Calculated properties

Compound & System & Functional & Summed spin population Σρ(Hg) [electrons] & Summed spin population Σρ(N) [electrons] & Summed spin population Σρ(Si) [electrons] \\
\hline
beta-Si3N4 & Hg substitutional on Si, charge state 0, S = 1, approximately Cs symmetry & r2SCAN on HSE06 geometries & 0.13 & 1.86 & 0.01 \\